DFT results

Formula & Symmetry & System & Theory & Result \\
\hline
Sn$_2$Ge$_2$Se$_3$S & - & isolated sheet & rev-vdW-DF2 & avg. NN distance r$_{NN}$ 2.592 Å; thickness between the outermost atoms 8.299 Å; a 4.015 Å; b-axis length 4.393 Å; mean interatomic distance between selenium and its 3 nearest neighbouring atoms 2.698 Å; mean interatomic distance between sulfur and its 3 nearest neighbouring atoms 2.606 Å \\
Sc2GaAl3N6 & C2/m & (100) surface, 4.5 Å film & GGA-PBE & avg. NN distance r$_{NN}$ 2.012 Å; vertical distance between the film's topmost and bottommost nuclei 3.214 Å; smallest interatomic separation 1.925 Å \\
HfWNi$_4$ & - & (100)-oriented film, ~8 Å thick ({001} of the parent tetragonal lattice), outermost Ni replaced by Co & GGA-PBEsol & avg. NN distance r$_{NN}$ 2.487 Å; thickness between the outermost atoms 6.338 Å; distance from a substituted site to the nearest host atom in the film 2.410 Å \\
PbSnS$_2$ & Amm2 & (0 1 0) face, 4.1 Å slab & r²SCAN & avg. NN distance r$_{NN}$ 2.618 Å; vertical distance between the film's topmost and bottommost nuclei 3.443 Å; smallest interatomic separation 2.549 Å \\